Simulation summary

Within r²SCAN+rVV10, BaAl2S4 in I422 is found to have a F_vib(50 K) of 46 meV per atom, a F_vib(100 K) of 42 meV per atom, a F_vib(200 K) of 27 meV per atom, a F_vib(298 K) of 3 meV per atom, a F_vib(600 K) of -112 meV per atom and a F_vib(1000 K) of -322 meV per atom.
GeO2 in Pna21 was studied in r2SCAN, where its F_vib(50 K) equals 79 meV per atom, its F_vib(100 K) equals 77 meV per atom, its F_vib(200 K) equals 68 meV per atom, its F_vib(298 K) equals 51 meV per atom, its F_vib(600 K) equals -33 meV per atom and its F_vib(1000 K) equals -197 meV per atom.
Within r2SCAN, HoCuIn in P-62m, hexagonal is found to have a F_vib(50 K) of 21 meV per atom, a F_vib(100 K) of 15 meV per atom, a F_vib(200 K) of -11 meV per atom, a F_vib(298 K) of -49 meV per atom, a F_vib(600 K) of -208 meV per atom and a F_vib(1000 K) of -480 meV per atom.
alpha-Cu2As2O7 was studied in r2SCAN, where its F_vib(50 K) equals 72 meV per atom, its F_vib(100 K) equals 70 meV per atom, its F_vib(200 K) equals 59 meV per atom, its F_vib(298 K) equals 41 meV per atom, its F_vib(600 K) equals -48 meV per atom and its F_vib(1000 K) equals -221 meV per atom.
Within r2SCAN, ZnGa2Se3S in P1, triclinic is found to have a F_vib(50 K) of 32 meV per atom, a F_vib(100 K) of 28 meV per atom, a F_vib(200 K) of 9 meV per atom, a F_vib(298 K) of -21 meV per atom, a F_vib(600 K) of -156 meV per atom and a F_vib(1000 K) of -393 meV per atom.
Within r²SCAN+U, V2O2F3 in P-1, triclinic is found to have a F_vib(50 K) of 65 meV per atom, a F_vib(100 K) of 64 meV per atom, a F_vib(200 K) of 56 meV per atom, a F_vib(298 K) of 42 meV per atom, a F_vib(600 K) of -41 meV per atom and a F_vib(1000 K) of -206 meV per atom.
CsPuTeO6 in Imma was studied in r2SCAN, where its F_vib(50 K) equals 57 meV per atom, its F_vib(100 K) equals 54 meV per atom, its F_vib(200 K) equals 40 meV per atom, its F_vib(298 K) equals 17 meV per atom, its F_vib(600 K) equals -89 meV per atom and its F_vib(1000 K) equals -286 meV per atom.
Within r2SCAN, wurtzite InN in P63mc is found to have a F_vib(50 K) of 62 meV per atom, a F_vib(100 K) of 59 meV per atom, a F_vib(200 K) of 48 meV per atom, a F_vib(298 K) of 28 meV per atom, a F_vib(600 K) of -68 meV per atom and a F_vib(1000 K) of -250 meV per atom.
Mg(H2SO4)2(HSO4)2 in P21/c, monoclinic was studied in r²SCAN+rVV10, where its F_vib(50 K) equals 143 meV per atom, its F_vib(100 K) equals 142 meV per atom, its F_vib(200 K) equals 134 meV per atom, its F_vib(298 K) equals 122 meV per atom, its F_vib(600 K) equals 58 meV per atom and its F_vib(1000 K) equals -71 meV per atom.
Within r²SCAN+rVV10, nevskite (BiSe) in P-3m1 is found to have a F_vib(50 K) of 16 meV per atom, a F_vib(100 K) of 7 meV per atom, a F_vib(200 K) of -25 meV per atom, a F_vib(298 K) of -69 meV per atom, a F_vib(600 K) of -248 meV per atom and a F_vib(1000 K) of -545 meV per atom.
BiCoO(AsO4) in P-1, triclinic was studied in r²SCAN+U, where its F_vib(50 K) equals 66 meV per atom, its F_vib(100 K) equals 63 meV per atom, its F_vib(200 K) equals 52 meV per atom, its F_vib(298 K) equals 33 meV per atom, its F_vib(600 K) equals -60 meV per atom and its F_vib(1000 K) equals -240 meV per atom.
Cs3NbSe4 in Pnma, orthorhombic was studied in r²SCAN+rVV10, where its F_vib(50 K) equals 18 meV per atom, its F_vib(100 K) equals 8 meV per atom, its F_vib(200 K) equals -26 meV per atom, its F_vib(298 K) equals -71 meV per atom, its F_vib(600 K) equals -254 meV per atom and its F_vib(1000 K) equals -557 meV per atom.